Simulation summary

At the r2SCAN+rVV10 level, Ca2 Mg1 Te4 Y1 (space group P2/m) shows an imaginary part of the dielectric constant due to interband transitions at 0.5 eV of 6.3, an imaginary part of the dielectric constant due to interband transitions at 0.75 eV of 3.6, an imaginary part of the dielectric constant due to interband transitions at 1 eV of 2.7, an imaginary part of the dielectric constant due to interband transitions at 1.25 eV of 1.5, an imaginary part of the dielectric constant due to interband transitions at 1.5 eV of 0.66 and an imaginary part of the dielectric constant due to interband transitions at 2 eV of 0.89.

According to DFT (r2SCAN), MgAlCm3S7 (space group P63) has a largest magnetic moment from the spin density integrated over an atomic sphere of 6.72 μB and an energy of the lowest competing magnetic order relative to the lowest altermagnetic order of -0.7 meV per magnetic atom.

According to DFT (r2SCAN), Ag2 Si2 Sm1 (space group I4/mmm) has a Sm 5d PDOS at E_F (states/eV/Sm atom) of 0.39, an Ag 4d PDOS at E_F (states/eV/Ag atom) of 0.045 and a Si 3p PDOS at E_F (states/eV/Si atom) of 0.20.

At the DFT (r2SCAN) level, Ni1 Pt1 Rh2 (space group P4/mmm) shows a number of electrons in occupied 3d states per Ni atom of 8.7, a Ni 3d-band center vs. E_F (occupied states) of -2.26 eV, a number of electrons in occupied 4d states per Rh atom of 8.2, a Rh 4d-band center vs. E_F (occupied states) of -2.92 eV, a number of electrons in occupied 5d states per Pt atom of 8.9 and a Pt 5d-band center vs. E_F (occupied states) of -3.99 eV.

At the DFT (r2SCAN) level, Ge1 Hf1 Pt2 (space group Cmcm) shows a ⟨q_Bader⟩(Pt) of -1.05 e, a ⟨q_Bader⟩(Hf) of 1.92 e and a ⟨q_Bader⟩(Ge) of 0.18 e.

At the r2SCAN+rVV10 level, Br3 Cs1 Li1 Na1 (space group Cmcm) shows a volume of 31 Å³/atom.

According to r2SCAN+rVV10, C14H14MnN4O4 (space group Iba2) has a number of electrons in occupied 3d states per Mn atom of 5.2, a mean energy of the filled manganese 3d states measured from the valence band edge of -1.87 eV, a number of electrons in occupied 2p states per C atom of 2.5, a mean energy of the filled carbon 2p states measured from the valence band edge of -5.98 eV, a number of electrons in occupied 2p states per O atom of 4.7 and a mean energy of the filled oxygen 2p states measured from the valence band edge of -4.96 eV.

According to DFT (r2SCAN), H3 O3 P1 (space group Pna21) has a non-SOC r2SCAN band gap of 7.86 eV.